Simulation summary

TASK run on near-interfacial oxygen vacancy in the HfO2/Ge(001) system, 1.2 Å into the amorphous HfO2 from interface 1, the upper (001) face of Ge against HfO2, at a site bonded to 1 Ge + 1 Hf (remark: one site in one model; one charge is only metastable; not converged with the cell's size; the same calculation in HSE06 missed its lab check) finished: +1/0 CTL with respect to the VBM of Ge = -0.04 eV
DFT-HSE06 run on near-interface H interstitial in GeO2/Ge(001), depth 7.7 Å in Ge (interface 2), bonded to 2 Ge in charge state +1 and to 1 Ge in charge state -1 (remark: one site in one model; its depth differs with its charge; this method missed its lab check) finished: +1/-1 CTL with respect to the VBM of Ge = 0.34 eV, energy from the +1/-1 defect level up to the conduction band minimum of germanium = 0.32 eV, ε(+1/-1) − E_VBM, a-GeO2 = 3.54 eV, Ec − E(+1/-1), amorphous GeO2 = 1.65 eV
DFT-r2SCAN run on near-interface H interstitial in SiO2/Ge(001), site in a-SiO2 at 2.4 Å from interface no. 2, bound to 1 O in the +1 state and to 1 H in the -1 state (remark: one site in one model; one charge is only metastable; the defect moves or rebonds away from this site; the same calculation in HSE06 missed its lab check) finished: 0/-1 CTL with respect to the VBM of Ge = -0.87 eV